Simulation summary

* N_O in low-density a-InGaZnO4 (4.75 g/cm³), charge +1, as N bonded to an O, with O bonded to Ga at 1.88 Å, Ga at 1.97 Å, and N bonded to Ga at 1.94 Å, Zn at 2.10 Å, In at 2.29 Å, Ga at 2.33 Å: DFT (r2SCAN) (remark: a learned potential made the glass) d(O–N) 1.541 Å, ω_max of the defect (harmonic, host fixed) 800 1/cm, QTAIM charge of that O atom -0.87 e, QTAIM charge of that N atom -0.96 e